| Crystal | System | Theory | Remark | ΔE(upright or heaped − flat-lying) [eV] |
|---|---|---|---|---|
| Sn_3/θ-TaN(0001) with 1 ML NH occupying the next N sites | unreacted with the surface | PBEsol | the same calculation in r2SCAN+rVV10 missed its lab check; an idealized termination | 0.21 |
| Fe_n cluster (n = 3) on a clean wurtzite ZnO(101̄0) slab | unreacted with the surface | r²SCAN+rVV10 | this method missed its lab check; rests on an intact structure that is metastable against reacting with the surface | 0.85 |
| Zn_6 cluster on the clean TiN(100) surface | unreacted with the surface | r²SCAN+rVV10 | this method missed its lab check; a larger cell may hold a lower, longer shape | 0.38 |
| Sb_4 cluster on the clean ZrN(100) surface | unreacted with the surface | PBEsol | the same calculation in r2SCAN+rVV10 missed its lab check | 0.66 |
| 5-atom Mg nanocluster on a bare rutile TiO₂(110) support | unreacted with the surface | rev-vdW-DF2 | the same calculation in r2SCAN+rVV10 missed its lab check; a larger cell may hold a lower, longer shape; the program warned about an electronic state; depends on the slab's thickness | -0.15 |
| Sb_2 supported on non-terminated Ge(100) with a p(2×2) buckled-dimer structure | unreacted with the surface | r²SCAN+rVV10 | this method missed its lab check | 2.76 |
| 6-atom Mg cluster on a single sheet of h-BN | unreacted with the surface | PBEsol | the same calculation in r2SCAN+rVV10 missed its lab check; a larger cell may hold a lower, longer shape | -0.55 |
| Bi_4/β-Mo₂N(001) (bare surface) | unreacted with the surface | r²SCAN+rVV10 | this method missed its lab check; the slab's magnetism may be an artefact; the heaped form may be barely stable, or a saddle | 3.29 |